Calculated properties

Crystal; Symmetry; System; Functional; Mean Si–O distance (defect Si to 3 O neighbours) [angstrom]; Total spin moment m_spin [μ_B]
monoclinic HfO2; P21/c; Sc on Hf's site next to Si on Hf's site, charge -2, C1 symmetry; DFT-r2SCAN; 1.669; 1